{"compound": "Si substituting for Ir at the Σ3 (111)[1-10] symmetric tilt grain boundary in CsCl-type IrAl", "system": "one solute atom per 0.62 nm²", "method": "DFT (PBEsol)", "remark": "not checked against measurements", "segregation energy from a substitutional site in bulk IrAl (negative if bound) (most stable site) [eV]": -2.18}